formula, space group, functional, calculated smallest valence-to-conduction band gap at the same k-point [eV]
orthorhombic Sc2SSe2, "Immm, orthorhombic", HSE12, 2.196